Calculated properties

compound; system; theory; remark; maximum zone-center phonon frequency (no LO-TO splitting) [cm⁻¹]
brownmillerite In2Sr2O5; +1.6% uniaxial strain along [100], other dimensions held; GGA-PBEsol; without LO-TO splitting; 663